1. a-SiO2 surface at a coverage of 4.1 OH/nm², band of the C-C stretch of CH bonded to two C and Ru (the lower in wavenumber of 2 such; one mode per cell) at the reacting site before the step O-H* + O-Ru(C5H5)* → (O)2Ru* + CpH (earlier: RuCp2 binds at O-H and loses Cp as CpH), simulation cell of 1.5 nm²: r2SCAN+rVV10 (remark: one small patch, and a learned potential made the glass) mean length of the stretching bonds 1.435 Å, Cartesian force constant between the bond's two atoms (along the bond) 27.5 eV/Å², share of the named motion in the band 77 %